compound & space group & case & functional & remark & result \\
\hline
Hf$_3$ZrO & No. 221 & - & HSE06 & - & density of electronic states g(E) within roughly 0.4 eV on either side of the Fermi level 0.522 states/eV per atom \\
Mg$_2$ZnO$_3$ & No. 129 & - & r2SCAN & - & enthalpy of formation -2.5 eV atom⁻¹ \\
Mn$_2$CoAl & No. 216 & Ga$_{\mathrm{Mn}}$ defect (next to 4 Co and 4 Mn), 1/16 substitution & PBEsol & doubtful & calculated gap between the highest occupied and lowest unoccupied levels 0.000 eV \\
In$_2$MnTeO$_8$ & No. 65 & Mg$_{\mathrm{In}}$ defect, 1/4 substitution & HSE06 & - & calculated widest DOS gap near the Fermi level E$_F$ 0.980 eV; calculated gap between the highest occupied and lowest unoccupied levels 0.537 eV; total magnetization of the cell 5 μB; largest atomic spin magnetic moment 2.980 μB \\